First-principles data

compound	space group	system	theory	remark	result
Ta₃Hf₂C₅	C2/m, no. 12	neutral vacancy on the carbon sublattice (V_{C}) (site 1 of 3), 30-atom supercell	DFT-PBE	-	electronic density of states near the Fermi level (within about 0.4 eV) 0.274 states/eV per atom
NiPt₂Co	Cmmm, no. 65	-	DFT (r2SCAN)	-	electronic density of states near the Fermi level (within about 0.4 eV) 0.843 states/eV per atom; spin polarization near EF -59.52 %; maximum local spin moment 2.179 Bohr magnetons
Mo₂TaC₃	P6̄m2, no. 187	sulfur dopant on a carbon site (S_{C}) (site 4 of 4), doped with 16.7% sulfur	optB88-vdW	-	electronic density of states near the Fermi level (within about 0.4 eV) 0.209 states/eV per atom
NbTiSi₄	Pmma, no. 51	-	DFT (r2SCAN)	-	electronic density of states near the Fermi level (within about 0.4 eV) 0.319 states/eV per atom
CuAu-type BiNa	-	germanium dopant on a bismuth site (Ge_{Bi}), doped with 12.5% germanium	DFT-PBE	-	electronic density of states near the Fermi level (within about 0.4 eV) 0.354 states/eV per atom
Nb₅Se₂S₂	C2/m, no. 12	-	GFN1-xTB (tight binding)	-	electronic density of states near the Fermi level (within about 0.4 eV) 1.373 states/eV per atom
rutile-type iridium dioxide	-	nitrogen dopant on an oxygen site (N_{O}), 1/16 substitution	r2SCAN+D3(BJ)-ATM	-	electronic density of states near the Fermi level (within about 0.4 eV) 0.435 states/eV per atom
W₂MoN₃	R32, no. 155	neutral vacancy on the tungsten sublattice (V_{W}), 24-atom supercell	DFT-PBEsol	-	electronic density of states near the Fermi level (within about 0.4 eV) 0.433 states/eV per atom
ReMoS₂Te₂	Imm2, no. 44	nitrogen dopant on a sulfur site (N_{S}) (next to 1 Mo and 2 Re), doped with 12.5% nitrogen	DFT (r2SCAN)	doubtful: the average over energy may be far from the value at the Fermi level itself, and can even change the other way	electronic density of states near the Fermi level (within about 0.4 eV) 0.425 states/eV per atom
As₄P	Cm, no. 8	germanium dopant on an arsenic site (Ge_{As}) (site 3 of 8), 1/24 substitution	PBE+D3(BJ)	-	electronic density of states near the Fermi level (within about 0.4 eV) 0.162 states/eV per atom
LiZn2Mn3O8	R3m	-	DFT-PBEsol	-	electronic density of states near the Fermi level (within about 0.4 eV) 0.241 states/eV per atom; spin polarization near EF -84.44 %; maximum local spin moment 2.483 Bohr magnetons
ZrTiCN	P4mm, no. 99	chlorine dopant on a carbon site (Cl_{C}) (next to 5 Ti and 1 Zr), 1/8 substitution	SCAN	-	electronic density of states near the Fermi level (within about 0.4 eV) 0.323 states/eV per atom
pentatantalum trisilicide	Fmmm, no. 69	neutral vacancy on the tantalum sublattice (V_{Ta}) (11-fold site), 32-atom supercell	DFT-PBEsol	-	electronic density of states near the Fermi level (within about 0.4 eV) 0.352 states/eV per atom
WGeSi	P4/nmm, no. 129	arsenic dopant on a silicon site (As_{Si}), 1/8 substitution	AM05	-	electronic density of states near the Fermi level (within about 0.4 eV) 0.220 states/eV per atom
WSn3S8	R-3m	neutral S interstitial, 24-atom cell	PW91	-	electronic density of states near the Fermi level (within about 0.4 eV) 0.295 states/eV per atom
ZrTi2N3	Immm	-	rSCAN	-	electronic density of states near the Fermi level (within about 0.4 eV) 0.417 states/eV per atom